compound	symmetry	case	method	E_strain [meV/atom]	axial stress under uniaxial loading (tensile positive) [GPa]
BeSe	P4₂/mnm, no. 136	+2% uniaxial strain along [001], other dimensions held	GFN1-xTB (tight binding)	4.079	3.570